## CaAs2 [#62], substitutional Si impurity at the As site (7-fold site), 1 in 16
DFT-LDA results
remark: doubtful: it includes the strain energy of another functional's geometry
substitution energy E_sub: 0.84 eV

## Ti3Pd5 [#123], substitutional Ta impurity at the Ti site (next to 9 Pd and 5 Ti), 1 in 12
HSE06 hybrid DFT results
substitution energy E_sub: 0.87 eV

## wurtzite zinc telluride, substitutional Hg impurity at the Zn site, 1 in 18
DFT (PBEsol) results
substitution energy E_sub: 0.60 eV

## MgZn2Te3 [#4], substitutional Al impurity at the Zn site (site 1 of 2), 1 in 8
HSE06 hybrid DFT results
remark: doubtful: it includes the strain energy of another functional's geometry
substitution energy E_sub: 1.63 eV